DFT results

formula & system & method & remark & ionization potential [eV] \\
\hline
AlAsSiS & In substituting for Al in a sheet, 1 in 12 & HSE12s & doubtful & 6.39 \\